| Compound | System | Functional | Remark | Energy of the activated complex relative to the reactant in the gas phase [eV] |
|---|---|---|---|---|
| reaction Ru(dmpd)2* → Ru(CH3C(CH)CHC(CH2)CH3)(dmpd)* + H* on Ru(0001) precovered with 1.3 dmpd per nm² | 1.59 nm² cell, dmpd: 2,4-dimethylpentadienyl | optB88-vdW//rev-vdW-DF2 | the same calculation in rev-vdW-DF2 missed its lab check on clean surfaces' barriers; any barrier to entering the layer is left out | -0.80 |
| bond cleavage in CH₃CH₂OH* to yield CH₂CH₂OH* and H* on Mo(110) with an acetylacetonate adlayer of 2.3 ligands nm⁻² | 1.75 nm² cell, acac: acetylacetonate | RPBE//rev-vdW-DF2 | the layer has a lower arrangement that the search missed; any barrier to entering the layer is left out | 1.38 |
| *Rh(CH₂CHCH₂)₃ → *Rh(CH₂CHCH₂)₂(CH₂CHCH) + *H on CO*-precovered Rh(211), 7.3 CO* nm⁻² | 1.78 nm² surface supercell | optB88-vdW//rev-vdW-DF2 | the same calculation in rev-vdW-DF2 missed its lab check on clean surfaces' barriers; the barrier may be too high, as the path starts above the reactants' lowest state; any barrier to entering the layer is left out | -1.40 |